DFT results

perovskite-type SrTiO₃ in which barium replaces 3 of the strontium atoms in 4 formula units, lowest arrangement found, (110) film at 0% biaxial strain, space group Pm | r2SCAN+rVV10 (remark: not checked against measurements; for one orientation of the dopants) | maximum O displacement from the ideal position 0.05 angstrom
parallel-plate capacitor of wurtzite-type AlN(0001) with both Pt(111) plates grounded, 6-cation-layer monodomain film, abrupt interfaces, face-centered cubic platinum strained to match, polarization pointing from the first layer to the last | r2SCAN+rVV10 (remark: not checked against measurements; an electrode reconstructed) | out-of-plane polar off-centering of cations relative to anions in cation plane 1 0.51 angstrom | out-of-plane polar off-centering of cations relative to anions in cation plane 2 0.59 angstrom | out-of-plane polar off-centering of cations relative to anions in cation plane 3 0.59 angstrom | out-of-plane polar off-centering of cations relative to anions in cation plane 4 0.59 angstrom | out-of-plane polar off-centering of cations relative to anions in cation plane 5 0.59 angstrom | out-of-plane polar off-centering of cations relative to anions in cation plane 6 0.63 angstrom
solid Ni(C7H14NS2)2 (C7H14NS2 has SMILES CCCN(CCC)C(=S)[S-]), molecular crystal, space group P-1, 2 formula units per primitive cell, an ordered model of a disordered crystal | rev-vdW-DF2 | d_avg(Ni–S) 2.201 angstrom | closest approach of sulfur and hydrogen atoms in different molecules 2.73 angstrom | closest approach of carbon and hydrogen atoms in different molecules 2.81 angstrom | smallest intermolecular H–H separation 2.24 angstrom | closest approach of nickel and carbon atoms in different molecules 3.87 angstrom
SiH3F adsorbed on Si-terminated TaSi2(10-12) | optB88-vdW//rev-vdW-DF2 (remark: the same calculation in rev-vdW-DF2 missed its lab check; some starts fell apart, so it may be short-lived) | E_ads (negative if bound) -0.83 eV | ΔE_f (vs. HF(g), SiH₄(g), H₂(g)) -1.99 eV
amorphous ternary oxide containing indium and gallium in a mole ratio of 2 to 1, 13 O atoms (those within 4 Å of the defect) at an O vacancy (charge +2; the missing O was bonded to 1 In and 2 Ga; nearest metals Ga at 2.1 Å, In at 2.4 Å, Ga at 2.6 Å, In at 3.3 Å and In at 3.3 Å) | r2SCAN (remark: not checked against measurements; a learned potential made the glass; without the cell's charged background, about 0.2 eV higher per unit of positive charge) | mean O 1s binding energy shift in the initial-state approximation, relative to the same atoms without the defect 0.18 eV
layered hexagonal (held flat) Al0.83Sc0.17N with La on 16.7% of the cation sites, stress-free, one quasi-random Al32Sc8La8N48 cell | r2SCAN+rVV10 (remark: not checked against measurements) | lattice parameter a 3.519 angstrom | lattice parameter c 4.535 angstrom
amorphous In-Zn oxide (In:Zn = 1:5), Zn atom (with a share of the trapped electrons; neighbours O at 2.01, 2.05 and 2.21 Å; nearest metal Zn at 2.68 Å; 2.54 Å from the defect) at interstitial H (charge -1; as a hydroxyl; nearest metals In at 2.3 Å, Zn at 2.4 Å, Zn at 2.5 Å, Zn at 2.5 Å and Zn at 2.6 Å) | r2SCAN (remark: such values missed their lab check; a learned potential made the glass; metals trap two of the electrons, and in HSE06 such forms are almost never as stable as charge +1) | C_Q (e²qQ/h) of ⁶⁷Zn 20.3 MHz | asymmetry parameter of the nuclear quadrupole interaction 0.23
dangling bond of C3≡Si• type near the SiO₂/4H-SiC(11-20) interface, 0.8 Å into the 4H-SiC from interface 1, total charge 0, reaction: Si• + H2 → Si-H + H | RPBE (remark: one path at one site in one model; the end is hardly a minimum; the same calculation in HSE06 missed its lab check) | formation energy of the final state from the neutral dangling bond and gas-phase H₂ 1.14 eV
a free-standing (011) film of 8 cation layers cut from antipolar orthorhombic (Pbca) ZrO2, indexed on a 10.1 × 5.3 × 5.1 Å cell, bare | one-shot HSE06 on r2SCAN+rVV10 orbitals and geometries (remark: not checked against measurements) | surface energy σ (mean of both faces) 1.6 J/m2 | energy difference E − E_m (m: bulk monoclinic P21/c phase) 518.7 meV per cation | parent bulk phase energy with the monoclinic (P21/c) bulk set to zero 54.5 meV per cation
single gas-phase pair of neutral Sr atoms, lowest electronic state found, relative to the separated-atom limit | scalar-relativistic r2SCAN (remark: not checked against measurements) | interatomic potential energy U(r) at r = 0.7 Å 723.4 eV | interatomic potential energy U(r) at r = 0.8 Å 460.7 eV | interatomic potential energy U(r) at r = 0.9 Å 305.6 eV | interatomic potential energy U(r) at r = 1 Å 206.8 eV | interatomic potential energy U(r) at r = 1.1 Å 142.9 eV | interatomic potential energy U(r) at r = 1.2 Å 99.61 eV
bulk SiGe (F-43m) in which 0.926% of the silicon sites are occupied by indium (impurity density 2.2×10²⁰ cm⁻³), chemically ordered alloy, periodic neutral impurities, r2SCAN lattice of the undoped host, spin-orbit coupling neglected | TASK on r2SCAN geometries (remark: not checked against measurements) | Fermi velocity relative to that of the undoped band, corrected for supercell zone folding 0.95 | spectral weight of the unfolded band at the Fermi surface 84 % | contribution of indium orbitals to the band on the Fermi surface (FS) 3.2 % | projected weight of the undoped band on the atom to be replaced, at the Fermi surface 0.4 %
gas-phase DEA pathway from SnH(NH₂)₃ to the fragment anion NH₂⁻ and its neutral counterpart SnH(NH₂)₂ | CCSD(T)//ωB97X-D3(BJ) (remark: not checked against measurements) | thermochemical threshold at 0 K 2.50 eV
amorphous phase of In-Ga-Zn-O with 1:3:2 cation stoichiometry, O atom (bonded to 2 Ga and 1 Zn; 3.59 Å from the defect) at interstitial H (charge -1; as a hydroxyl; nearest metals Zn at 2.4 Å, Zn at 2.5 Å, Ga at 2.5 Å, Zn at 2.8 Å and In at 3.1 Å) | r2SCAN (remark: not checked against measurements; a learned potential made the glass; metals trap two of the electrons, and in HSE06 such forms are almost never as stable as charge +1; includes a lasting rearrangement of the glass; without the cell's charged background, about 0.2 eV higher per unit of positive charge; with the core hole its sign may differ) | initial-state contribution to the O 1s binding energy shift from the average over O atoms in the defect-free film -0.32 eV | ΔE_B(O 1s, initial state) with respect to the same site in the defect-free cell -0.54 eV
3C-silicon carbide in F-43m, no. 216, substitutional iodine on the carbon site, charge state +3, free-carrier scattering neglected, defect concentration 1 × 10²⁰ cm⁻³ | PBEsol (partly with r2SCAN force constants) + T-matrix and Boltzmann transport (remark: the same calculation in r2SCAN missed its lab check on dopants that give free carriers; the defect's scattering is probably a little low; may not be converged in the phonon mesh; from a small supercell, whose images affect the defect strongly) | phonon thermal conductivity at 300 K with mean free paths limited to 20 nm by boundary scattering 27.3 W m-1 K-1 | phonon thermal conductivity at 300 K with mean free paths limited to 100 nm by boundary scattering 55.4 W m-1 K-1 | phonon thermal conductivity at 300 K with mean free paths limited to 1000 nm by boundary scattering 83.7 W m-1 K-1
AlN(0001) with 3/4 ML NH₂ and 1/4 ML NH₃ on the top-layer Al atoms, reaction Mo(cht)(CO)3 → Mo(cht)(CO)2* + CO (Mo(cht)(CO)3 = tricarbonyl(cycloheptatriene)molybdenum), 1.00 nm² surface unit cell | rev-vdW-DF2//r2SCAN+rVV10 (remark: r2SCAN+rVV10 missed its lab check on barriers; the polar slab has an unscreened field) | activation energy from the adsorbed state 1.78 eV | transition-state energy relative to the separated reactants 1.18 eV
SrAu5 in P6/mmm | r2SCAN + SOC (remark: not checked against measurements) | EPC constant λ 0.499 | transport e-ph coupling strength in the a direction, λ_tr,a 0.521 | transport EPC constant λ_tr (c axis) 0.485 | ω_log 6.27 meV
NiSi in Pnma, interstitial F, under 1 bar of F2, if no compound forms | PBEsol on rescaled r2SCAN geometries (remark: not checked against measurements) | log10 of the fluorine solubility (atoms per host atom) at 100 °C -16.1 | log10 of the fluorine solubility (atoms per host atom) at 400 °C -10.8 | log10 of the fluorine solubility (atoms per host atom) at 800 °C -8.2
WOF₄ on tetragonal WSi₂(112) with Si termination | optB88-vdW//rev-vdW-DF2 (remark: the same calculation in rev-vdW-DF2 missed its lab check on binding energies) | harmonic free energy of adsorption at 10 Pa and 200 °C 0.54 eV | harmonic free energy of adsorption at 10 Pa and 300 °C 0.78 eV | harmonic free energy of adsorption at 10 Pa and 400 °C 1.02 eV
bare Ru(0001) slab, N atom (bonded to N, and to Ru of the surface) of intact adsorbed N2, adsorption density 0.99 nm⁻² | r2SCAN on r2SCAN+rVV10 geometries | atoms-in-molecules (AIM) charge on N in the ground state -0.55 e | QTAIM charge of N in the presence of the core hole, including the hole's charge -0.81 e | Bader electrons gained by the adsorbate upon core-hole creation (overestimates the charge transfer) 0.92
gaseous trimethoxoaluminium (Al(OMe)3), Al atom (bonded to 3 O), molecule in vacuo | PBEsol ΔSCF on r2SCAN+rVV10 geometries (remark: its lab check passed, but lacked some of these elements) | shift in Al 2p3/2 core ionisation energy relative to aluminum attached to 3 Cl in AlCl₃ gas -2.29 eV
wz-AlN:Zn,Mo with 6.25% Zn and 2.08% Mo as percentages of all cation sites, zero pressure, one Al₄₄Zn₃MoN₄₈ SQS | LDA | piezoelectrically stiffened longitudinal sound velocity along the c axis 10.12 km s⁻¹
regular O site near the interface between amorphous InGaZn₄O₇ and amorphous Al₂O₃ on top of it, 1.4 Å into the amorphous InGaZn4O7 from interface 2, total charge +1, reaction: O-H → H on another O, sought towards the channel's middle | r2SCAN + harmonic transition-state theory (remark: one path at one site in one model; only H's modes are counted; no tunnelling; not checked against measurements) | H/D KIE for the reverse step at 125 °C 3.6 | H/D KIE for the reverse step at 400 °C 2.4
polar orthorhombic (Pca21) ZrO2 with Gd on 3.12% of the cation sites and Nb on 3.12% of the cation sites, stress-free, one quasi-random Zr30GdNbO64 cell, uniform polarization reversal with the polar and spacer layers swapping roles | r2SCAN+rVV10 | mean anion displacement between the two polarization states, relative to the cations 0.575 angstrom | effective anion charge averaged over the switching path -1.97 e
H_i near the SiO₂/Si-strained Si₀.₅Ge₀.₅(001) interface, in Si₀.₅Ge₀.₅, 2.1 Å from interface 1, bonds to 2 Si in charge state +1, to 1 Si in charge state -1 | HISS (remark: one site in one model; shallow levels aren't counted; its depth differs with its charge) | equilibrium charge state with E_F = E_VBM of Si₀.₅Ge₀.₅ 1 e | stable defect charge state at E_F = E_C of Si₀.₅Ge₀.₅ -1 e